According to r2SCAN+rVV10, InNbS₂ (P-6m2, no. 187) has a magnetization M of 0.00 μB per atom. At the r2SCAN level, KO₃Pd₂ (R-3m, no. 166) shows a magnetization M of 0.00 μB per atom. At the HSE06 level, tetragonal double perovskite GaO₆SbSr₂ shows a magnetization M of 0.00 μB per atom. At the PBEsol level, PbRh₂Sc (Fm-3m, no. 225) shows a magnetization M of 0.00 μB per atom. According to r2SCAN+rVV10, RbHI2 (I4/mcm) has a magnetization M of 0.00 μB per atom. According to r2SCAN+rVV10, Cs4RbAu2Cl3 (Amm2) has a magnetization M of 0.00 μB per atom. At the r2SCAN level, K₂O₆WZr (Fm-3m, no. 225) shows a magnetization M of 0.00 μB per atom. At the r2SCAN level, Ga3Al4Si3As6 (R3m) shows a magnetization M of 0.00 μB per atom.